monoclinic hafnium dioxide, complex of lutetium substituting for hafnium and fluorine substituting for oxygen, charge -1, spin 1/2, on the O site with 3 Hf at a mean 2.08 Å, about C1 symmetry, nucleus: Hf with 7 O at 2.04 to 2.26 Å, 5.65 Å from the atom with the most spin by HSE06 (remark: hardly checked against measurements for such a metal; the orbital term is left out, and may be large; the isotropic part lacks core polarization) => ¹⁷⁷Hf Fermi contact hyperfine interaction 17.7 MHz, ¹⁷⁷Hf dipolar HFC A_dip (A∥ = A_iso + 2A_dip) -0.43 MHz